Crystal	Space group	Case	Theory	Remark	Result
Zr3Ta2Ge3	P6_3/mcm	-	r2SCAN+D3(BJ)-ATM+SOC	-	density of states within about 0.4 eV of the Fermi level 0.525 states/eV per atom
Ta2WMn	Pmma	-	LDA	doubtful: it includes the strain energy of another functional's geometry	formation energy -0.12 eV per atom
Ag5Te2Se	C2/c	(110) surface, 8.7 Å film	HSE06	-	computed smallest direct gap 0.223 eV
ScAu3	Pmmn	(100) surface, 9.6 Å film	LDA	doubtful: it includes the strain energy of another functional's geometry	surface energy 1.39 J/m²
Ca2CdSbBr3	P4/mmm	-	r²SCAN	-	formation energy -1.60 eV per atom
MnIr2Co	P4/mmm	neutral Vac_Co defect, pure-element reservoirs, 32-atom supercell	PET-OMat-S (machine-learned potential)	-	formation energy 1.89 eV
Mn4CuAl5	P4/mmm	neutral Vac_Mn defect (site 2 of 2), pure-element reservoirs, 40-atom supercell	r2SCAN+rVV10	doubtful: it includes the strain energy of another functional's geometry	formation energy 1.41 eV
Zr3AlN2	P6_3/mmc	O_N defect, substitution level 1/12	AM05	doubtful: it includes the strain energy of another functional's geometry	substitution energy -1.33 eV